DFT results

r2SCAN+rVV10 gives a lone Au ad-atom on W(110) a shortest adatom–W bond length at the global-minimum site of 2.68 angstrom, an elevation above the unadsorbed surface's outermost atom at the energetically lowest site of 2.10 angstrom, a Bader charge in the most favourable adsorption site of -0.55 e and a magnitude of the adatom's Hirshfeld magnetic moment (spin only) at the lowest-energy site of 0.00 Bohr magnetons.